r²SCAN run on Ru₂Al₃ (space group I4/mmm), freestanding 1.21-nm-diameter nanowire oriented along the [110] direction, 37 atoms per repeat, as Al22Ru15 (remark: magnetic here, unlike the bulk, perhaps spuriously; functionals differ widely on its moments) finished: density of states at the Fermi level = 0.379 states/(eV atom)
PBEsol ΔSCF on r²SCAN+rVV10 geometries run on bare Ir(111) surface, C atom (bonded to 3 H and C) of intact adsorbed (1,5-cyclooctadiene)(ethylcyclopentadienyl)iridium, coverage 0.63 per nm² (remark: its lab check passed, but had no case like this; partly dissociated, with a bond stretched by over 18%; a charge-transfer final state, so the main line may lie higher) finished: C 1s binding energy (referenced to the Fermi level, calibrated to one measured line) = 284.62 eV
r²SCAN run on excess Ir atom in non-crystalline Sc₂O₃, charge +2, Fermi level at mid-gap, mean over cells' lowest sites (remark: not checked against measurements; a learned potential made the glass) finished: solution energy referenced to bulk Ir = 3.10 eV, solution energy relative to an isolated Ir atom = -4.00 eV
HSE06 (partly with r²SCAN force constants) + T-matrix and Boltzmann transport run on zinc-blende boron monophosphide (space group F4̄3m), substitutional chromium on the boron site, charge -1, no free-carrier scattering (remark: the same calculation in r2SCAN missed its lab check on dopants that give free carriers; from a small supercell, whose images affect the defect strongly) finished: lattice thermal conductivity (LTC) with 1 × 10^17 defects/cm^3 at T = 300 K = 531 W/mK, κL at 300 K with 1 × 10¹⁸ defects/cm³ = 496 W/mK, κL at 300 K with 1 × 10¹⁹ defects/cm³ = 363 W/mK, lattice heat conductivity for 1 × 10²⁰ defects per cubic centimetre at 300 K = 178 W/mK, 300 K lattice thermal conductivity at a defect density of 1E21 cm-3 = 63.6 W/mK
ωB97M-V/SMD//B3LYP-D4 run on first saddle point on the reaction path for Zn–S bond rupture by HCl in water-solvated Zn(OH)(H₂O)₂-SH (cluster model for ZnS), 3 further explicit waters, etchant at 1 mol/L, its parts already together, a path on which the metal first binds the new group; at this point: Zn-Cl forms finished: Wiberg bond index of the Zn–S bond to the leaving group = 0.40, IAO atomic charge at the Zn centre = 1.46 e, charge of the departing S atom in the intrinsic atomic orbital basis = -0.82 e, WBI of the forming Zn–Cl bond = 0.05
r²SCAN run on baddeleyite-type hafnium(IV) oxide, complex of substitutional barium on the hafnium site and substitutional niobium on the hafnium site, in its lowest form at each charge (remark: the pair may not be bound; the supercell may bias an open shell's anisotropy; not checked against measurements) finished: lowest principal elastic dipole moment at charge -3 and EF = Ev (positive sign: defect expands the lattice) = 18.7 eV, intermediate principal value of the elastic dipole tensor (positive = expansive) for charge state -3, Fermi level at the VBM = 27.5 eV, highest elastic dipole principal value for the defect with charge -3, Fermi level at the top of the valence band (expansion positive) = 40.9 eV
HSE06-D3(BJ)//r²SCAN+rVV10 run on hydroxylated α-cristobalite SiO₂(101) with 4.9 single silanols per nm², reaction O-H* + O-WF5* → (O)2WF4* + HF (later ligand exchange; following O-H* + WF6 → O-WF5* + HF; the grafted W is bonded to one O of the surface), 1.63 nm² cell (remark: not checked against measurements) finished: ΔE_rxn (separated products) = 0.66 eV, E_rxn to the isolated products, best site sampled = 0.49 eV, reaction energy with products still adsorbed = 0.97 eV, energy cost of desorbing the gaseous product from the surface = -0.31 eV
rev-vdW-DF2 run on Si(111) with each topmost Si atom capped by a single H, band of the C-C stretch of CH3 bonded to C (mixed with the N-C stretch of CH2 bonded to C and N; the lower in wavenumber of 2 such; 3 modes per cell) at the reacting site after the step Si-H* + Hf(NEtMe)4 → Si-Hf(NEtMe)3* + HNEtMe, 1.2 nm² cell (remark: the product may have lower forms) finished: mean harmonic wavenumber weighted by IR intensity = 869 1/cm
PBEsol ΔSCF on HSE06 geometries run on bilayer of a-Hf₀.₅Zr₀.₅O₂ on top of a-SiO₂, Zr atom (bonded to 5 O at 1.94 to 2.25 Å and 1 Si at 2.88 Å; 2.0 Å from the defect's centre; 1.2 Å into the amorphous Hf0.5Zr0.5O2 from the interface) at an O vacancy (charge 0; 0.3 Å into the amorphous Hf0.5Zr0.5O2 from the interface) in a stack (remark: atoms' shifts narrowly missed their lab check; one small model of the interface) finished: Zr 3d XPS peak shift toward higher binding energy from the average position inside the amorphous Hf₀.₅Zr₀.₅O₂ before the defect is introduced = -0.38 eV, initial-state component of the Zr 3d binding-energy shift, referenced to the average peak position inside the pristine a-Hf₀.₅Zr₀.₅O₂ = -0.35 eV, final-state shift ΔEFS(Zr 3d) vs. the mean line inside a-Hf₀.₅Zr₀.₅O₂ without the defect = -0.03 eV
rev-vdW-DF2 run on amorphous Si₃N₄ with surface NH₂ (4.3 nm⁻²) and NH (4.3 nm⁻²), band of the twist of NH2 bonded to Hf and Si (one mode per cell) at the reacting site after the step N-H* + HfCl4 → N-HfCl3* + HCl, 1.2 nm² cell (remark: such values missed their lab check in r2SCAN+rVV10; one small patch, and a learned potential made the glass; the product may have lower forms) finished: band position (harmonic approximation) = 908 1/cm
PBEsol on HSE06 geometries run on HfO₂ film on the Si(001) substrate, O vacancy with added 2 H (charge +2; 1.4 Å into the amorphous HfO2 from the interface; nearest its centre are Hf at 1.8 Å, O at 2.0 Å and Si at 2.1 Å) in a stack (remark: atoms' shifts narrowly missed their lab check; one small model of the interface; the passivant doesn't stay bonded at the defect) finished: initial-state Hf 4f binding energy shift due to the defect, for a single atom 1.8 Å from the defect centre = 0.77 eV, initial-state O 1s binding energy shift due to the defect, for a single atom 2.0 Å from the defect centre = 0.60 eV, initial-state Si 2p binding energy shift due to the defect, for a single atom 2.1 Å from the defect centre = -0.04 eV, initial-state O 1s binding energy shift due to the defect, for a single atom 2.1 Å from the defect centre = 1.71 eV, initial-state O 1s binding energy shift due to the defect, for a single atom 2.2 Å from the defect centre = 1.65 eV, initial-state Si 2p binding energy shift due to the defect, for a single atom 2.2 Å from the defect centre = -0.13 eV
PBEsol run on W diffusion along the Mo(110)/Ti-terminated TiN(111) coincidence interface, matched at 14:13 surface cells, rotated by 0.8°, TiN strained by 0.2% and -2.7% (remark: the same calculation in r2SCAN missed its lab check; an idealized interface) finished: energy of substitutional W above the most favourable W configuration there = 0.00 eV, energy difference between the substitutional W–vacancy pair on Mo sites and the most stable state of W there = 2.91 eV
r²SCAN run on AuSn (space group P63/mmc), NiAs-type structure, in shear on (0001) along [2-1-10], other stresses relaxed finished: effective elastic constant of the slowest sound wave at shear strain γ = 14% = 7.1 GPa
r²SCAN+rVV10//rev-vdW-DF2 run on NH3 adsorbed on Rh(111) precovered with 1.9 (MeCp) per nm², 1.57 nm² cell (remark: the same calculation in rev-vdW-DF2 missed its lab check on clean surfaces; the slab's lower magnetic state isn't used; the clean surface's cell may differ in width) finished: adsorption energy penalty vs. the clean surface (positive = weaker binding) = 0.29 eV
PBEsol run on W substituting for Co at the coincidence interface of Si-terminated CoSi₂(111) with N-terminated WC-type TaN(0001), one solute atom per 0.86 nm², matched at 7:12 surface cells, rotated by 10.9°, TaN strained by -2.2% and -2.2% (remark: the same calculation in r2SCAN missed its lab check; an idealized interface, with no sites tried inside the TaN; a lower structure may exist; the clean interface may be only metastable; the conductor would break within itself first; the fracture surfaces are metastable) finished: Rice-Wang ΔW_sep per solute, solute retained on the cleaved TaN surface (< 0 embrittling) = 0.51 eV
transition-state theory on r²SCAN+rVV10 run on single adatom of Co on Mo(110) with one quarter of its top-layer sites taken by Pd (remark: not checked against measurements; functionals disagree on its spin; the added element's arrangement is assumed; the prefactor is assumed, and may be tenfold off) finished: kex per path, adatom ↔ surface atom (T = 25 °C) = 1.3 s⁻¹, kex per path, adatom ↔ surface atom (T = 100 °C) = 390 s⁻¹, kex per path, adatom ↔ surface atom (T = 250 °C) = 260000 s⁻¹, kex per path, adatom ↔ surface atom (T = 400 °C) = 9.9e+06 s⁻¹
r²SCAN run on zinc-blende gallium monoarsenide (space group F4̄3m), complex of an arsenic-on-gallium antisite defect and substitutional carbon on the arsenic site, charge +1, C3v symmetry, atom: the defect's C, with 1 As and 3 Ga as neighbours finished: highest single-atom vibrational wavenumber with all other atoms frozen = 503 1/cm, Einstein wavenumber along the intermediate principal axis (all other atoms fixed) = 503 1/cm, single-atom vibrational frequency in the softest direction with all other atoms frozen = 481 1/cm
transition-state theory on PBEsol run on single Sb atom adsorbed at a close-packed step of Ta(110) (remark: the same calculation in r2SCAN+rVV10 missed its lab check on barriers) finished: interlayer mass-transport rate per path, hopping mechanism, downward, at 25 °C = 2.3e-05 s⁻¹, interlayer mass-transport rate per path, hopping mechanism, downward, at 100 °C = 0.058 s⁻¹, interlayer mass-transport rate per path, hopping mechanism, downward, at 250 °C = 440 s⁻¹, interlayer mass-transport rate per path, hopping mechanism, downward, at 400 °C = 63000 s⁻¹
HSE06 run on bilayer of a-SiO₂ on top of a-InGaZnO₄, O atom (bonded to 3 Si at 1.76 to 1.81 Å; 4.7 Å from the defect's centre; 5.7 Å into the amorphous SiO2 from the other interface) at an O vacancy (charge +2; 3.0 Å into the amorphous SiO2 from the interface) in a stack (remark: one small model of the interface; includes a wider rearrangement of the stack; atoms move off their sites) finished: ground-state intrinsic atomic orbital charge q_IAO of O = -0.84 e
HSE06 run on ordered In₀.₂₅Al₀.₇₅P (space group P4̄3m), substitutional rhenium on the indium site, an ordered alloy finished: lower limit of the stable charge states = -1 e
HSE06 run on alpha-quartz germanium(IV) oxide, substitutional magnesium on the germanium site, net spin 1 μB at charge +1 and 0 μB at charge 0 (remark: it has rearranged away from the named sites; the same atoms are lower as another defect) finished: generalised configuration coordinate offset ΔQ between the +1 and 0 charge states = 3.05 amu^½ Å, largest single-atom relaxation between charge states +1 and 0 = 0.29 Å
TASK run on interstitial carbon near the 4H-SiC(0001)/Al₂O₃ interface, 0.5 Å into the amorphous Al2O3 from interface 2, the C face, (000-1), of 4H-SiC against Al2O3, bonded to 1 C + 3 Si at charge +2, bonded to 2 Al + 1 C + 1 Si at charge -4 (remark: one site in one model; includes a wider rearrangement of the stack; its depth differs with its charge; the same calculation in HSE06 missed its lab check) finished: defect level (+2/0) above EV of 4H-SiC = 0.49 eV
r²SCAN + T-matrix and Boltzmann transport run on zinc-blende carborundum, substitutional bromine on the carbon site, charge +1, no free-carrier scattering, 1e20 defects/cm³ (remark: this method missed its lab check on dopants that give free carriers; may not be converged in the phonon mesh) finished: phonon thermal conductivity at 300 K with the defect's mass mismatch but unchanged force constants = 229 W/mK
r²SCAN run on tantalum disilicide (space group P6₂22), boron in an interstitial position, under 1 bar each of B2H6 and H2, if no compound forms (remark: not checked against measurements) finished: log10 of the boron solubility (atoms per host atom) at 100 °C = -15.9, log10 of the boron solubility (atoms per host atom) at 400 °C = -6.8, log10 of the boron solubility (atoms per host atom) at 800 °C = -2.4
r²SCAN+rVV10 run on a-GeS₂, one N2 molecule, at one cell's bottleneck, centred 2.48 Å from the nearest atom of the undisturbed glass, closest contact N to S 2.76 Å, at the transition state (remark: a learned potential made the glass; one of the path's saddles is unconfirmed, so the barrier may be too low) finished: q_Bader(molecule) = -0.05 e, molecular bond distance d_mol = 1.113 Å, greatest distance moved by any atom of the glass = 0.49 Å, strain energy E_strain of the host glass = 0.31 eV
HSE06 run on HfO₂/SiO₂ on s-Si₀.₇₅Ge₀.₂₅(001) (pseudomorphic to Si), added P atom (bonded to 4 Si at 2.33 to 2.37 Å; 3.2 Å into the Si0.75Ge0.25 from the Si0.75Ge0.25/SiO2 interface at the channel's upper face) at P on Si's site with added H (charge 0; 1.9 Å into the Si0.75Ge0.25 from the Si0.75Ge0.25/SiO2 interface at the channel's upper face) in a stack (remark: one small model of the interface; the alloy is an ordered stand-in) finished: ground-state intrinsic atomic orbital charge q_IAO of P = -0.05 e
detailed balance with unit sticking on r²SCAN+rVV10//rev-vdW-DF2 run on Al(N,N'-dimethylacetamidinate)Cl₂ on Al-terminated NiAl(100), Me-amd: N,N'-dimethylacetamidinate (remark: the same calculation in rev-vdW-DF2 missed its lab check on binding energies) finished: log10 of the desorption rate constant in s⁻¹ at 200 °C = -17.8, log10 of the desorption rate constant in s⁻¹ at 300 °C = -10.9, log10 of the desorption rate constant in s⁻¹ at 400 °C = -6.1
HSE06 on r²SCAN geometries run on Zn-site-doped ZnO (P63mc, [Ce]/([Ce]+[Zn]) = 2.78%, N_Ce = 1.2×10²¹ cm⁻³), periodic array of neutral dopants, at the undoped r2SCAN lattice, site symmetry m, no spin-orbit coupling (remark: not checked against measurements) finished: theoretical host bandgap before doping = 2.514 eV
HSE06 run on amorphous HfO2 on amorphous InGaZn4O7, added N atom (bonded to 2 O at 1.19 to 1.32 Å with an angle of 114°; 5.2 Å into the amorphous InGaZn4O7 from the interface) at N on O's site with added H (charge +6; 4.0 Å into the amorphous InGaZn4O7 from the interface) in a stack (remark: one small model of the interface; includes a wider rearrangement of the stack; an unsure alignment; atoms move off their sites) finished: ground-state intrinsic atomic orbital charge q_IAO of N = 0.31 e
HSE06 ΔSCF on r²SCAN+rVV10 geometries run on In₂O₃(111) (bixbyite, hydroxylated, bridging OH: 3.4 nm⁻²), surface In atom (bonded to 5 O, and to N of the adsorbate; 1.5 Å below the adsorbate-free surface's top heavy atom) beside the adsorbed product of the step O-H* + Ta(NMe2)5 → O-Ta(NMe2)4* + HNMe2, coverage 0.56 per nm² (remark: its lab check passed, but had no case like this; the product may have lower forms) finished: binding energy offset of the indium 3d5/2 photoemission peak from the substrate's own peak = 0.15 eV
r²SCAN+rVV10 run on SiH2(NEt2)2 adsorbed on fluorinated β-Ga2O3(010), with 2.9 terminal F and 8.7 bridging F per nm², coverage 0.49 per nm², intact (remark: not checked against measurements; the surface is metastable, as it has a lower form) finished: energy of adsorption, negative when adsorption is favorable = -2.37 eV
rev-vdW-DF2 run on surface reaction Ti(CH₃)Cl₃(ad) → Ti(CH₃)Cl₂(ad) + Cl(ad) on the Si termination of C54-TiSi₂(111) in the presence of 17.6 preadsorbed Ti atoms per nm², 1.36 nm² cell (remark: this method missed its lab check on clean surfaces' barriers; the program warned about an electronic state) finished: ETS relative to the gas-phase reactant = -5.32 eV